First-principles data

At the GGA-PBEsol level, a neutral vacancy on the O sublattice (V_O) in PtCoO₂ delafossite (28-atom supercell, referenced to the pure elements) shows a formation energy of 3.42 eV. According to rSCAN, neutral interstitial P (Pᵢ) in GaAlP₂ (P3m1) (36-atom supercell, referenced to the pure elements) (remark: doubtful: it includes the strain energy of another functional's geometry) has a formation energy of 3.38 eV. At the PBE+D3(BJ) level, a neutral vacancy on the Te sublattice (V_Te) (site 1 of 5) in BiSb₃STe₅ (Cm) (30-atom supercell, referenced to the pure elements) shows a formation energy of 1.62 eV. At the PET-OMat-S (machine-learned potential) level, a neutral Pb vacancy in rock-salt PbTe (Fm-3m) (32-atom cell, Te-rich) shows a formation energy of 0.89 eV.